transition-state theory on HSE06-D3(BJ)//r2SCAN+rVV10 with a CCSD(T) cluster correction run on (101) surface of α-cristobalite SiO2 with 4.9 Q³ silanols per nm², reaction O-SiF3* + H2O → O-SiF2(OH)* + HF (co-reactant's ligand exchange; following O-H* + SiF4 → O-SiF3* + HF; the grafted Si is bonded to one O of the surface), in-plane supercell area of 1.63 nm² (remark: r2SCAN+rVV10 missed its lab check on barriers; a higher saddle may lie on the way) finished: log10 reaction rate (s⁻¹ per free site, from the gas, 1 Torr, 100 °C) = -3.9, log10 reaction rate (s⁻¹ per free site, from the gas, 1 Torr, 200 °C) = -3.0, log10 reaction rate (s⁻¹ per free site, from the gas, 1 Torr, 300 °C) = -2.4, log10 reaction rate (s⁻¹ per free site, from the gas, 1 Torr, 400 °C) = -2.0, decadic logarithm of the unimolecular rate constant (s⁻¹) for reaction of the adsorbed complex at 100 °C = -1.9, decadic logarithm of the unimolecular rate constant (s⁻¹) for reaction of the adsorbed complex at 200 °C = 0.8
transition-state theory on r2SCAN+rVV10 run on Br/Ge(100)-(2×1) with Br-Ge-Ge-Br dimers, etch step Br2(g) → Br (on a further Ge) + Br (on the site's neighbour Ge and the site's own Ge), with the surface's Ge-Ge (the named bond) parted (the first reaction of Br2 near the Ge-Ge back bond of (*Ge)2(*GeBr)GeBr), simulation cell of 1.28 nm² (remark: this method missed its lab check on barriers; a higher saddle may lie on the way; another bond may react more easily) finished: log10 reaction rate (s⁻¹ per free site, from gas, 1 Torr, 25 °C) = -12.4, log10 reaction rate (s⁻¹ per free site, from gas, 1 Torr, 250 °C) = -6.2, log10 reaction rate (s⁻¹ per free site, from gas, 1 Torr, 600 °C) = -2.8, decadic logarithm of the barrier-crossing rate constant in s⁻¹ from the adsorbed state at 25 °C = -5.8, decadic logarithm of the barrier-crossing rate constant in s⁻¹ from the adsorbed state at 250 °C = 1.8, decadic logarithm of the barrier-crossing rate constant in s⁻¹ from the adsorbed state at 600 °C = 5.9